Simulation summary

[DD-PBE0 on HSE06 geometries] low quartz (silica), carbon interstitial defect, charge -1, spin 1/2, about C1 symmetry, nucleus: O with 1 C at 1.33 Å and 1 Si at 1.84 Å, part of the defect, 1.33 Å from the atom with the most spin: isotropic ¹⁷O hyperfine coupling a = -40.9 MHz, axial ¹⁷O hyperfine coupling b (A∥ = a + 2b) = -36.4 MHz, net spin on the atom (in its Voronoi cell) = 0.196 electrons
[DD-PBE0 on HSE06 geometries] silicon, substitutional palladium atom, charge -1, spin 1/2, about C1 symmetry, nucleus: Si with 4 Si at 2.34 to 2.36 Å, 3.85 Å from the atom with the most spin (remark: not the lowest state that a search found; the ground state is unsure): net spin on the atom (in its Voronoi cell) = 0.040 electrons
[rev-vdW-DF2] adsorbed CH3CH(CH3)OH on Si-terminated C54-TiSi2(111) (remark: this method missed its lab check): adsorption energy (negative if bound) = -0.57 eV, formation energy (against CH4(g), H2O(g) and H2(g)) = 1.56 eV
[r2SCAN] β-silicon nitride (space group #176), boron–phosphorus defect pair (B_Si–P_Si), charge 0, atom: N with 1 P at 1.63 Å, 1 Si at 1.76 Å and 1 B at 1.77 Å, 1.6 Å from the defect: Bader charge of N (ground state) = -2.14 e, change in the Bader charge of N (from the perfect crystal) = 0.17 e
[r2SCAN] monoclinic hafnia, rhodium at the hafnium position, overall spin moment 3 μB when the defect charge is +2, 2 μB when it is +1 (remark: the same atoms are lower as another defect; the spin is unsure; one charge would lose its carrier to a band; the host also self-traps holes; such barriers missed their lab check, and real ones can be far lower): classical capture barrier from the configuration-coordinate curves (hole capture at charge +1) = 0.19 eV
[r2SCAN+rVV10] CF2 on 1 ML OH-capped 4H-SiC(0001) (one OH atop each top Si), associative (non-dissociative) adsorption at 1.02 nm⁻² (remark: an idealized termination; at best metastable, as a reacted form is lower in r2SCAN+rVV10): shortest nonbonded distance from adsorbate C to surface H = 1.84 Å, largest change in C-F bond length on adsorption = -0.002 Å
[CCSD(T)//ωB97X-D3(BJ)] silyl-transfer reaction NbF5 + SiH2Cl2 → Nb(SiHCl2)F4 + HF in the gas phase (remark: not checked against measurements; its basis overbinds saddles with such heavy atoms, so the barrier is probably too low): activation enthalpy at 298 K (from separated reactants, singlet path) = 170.1 kJ/mol
[RPBE//rev-vdW-DF2] the reaction CH2CHCH2* → CH2CCH2* + H* on Ni-terminated δ-Ni2Si(100) (axes b < a < c) (remark: not checked against measurements): reaction energy (each species adsorbed separately) = 0.84 eV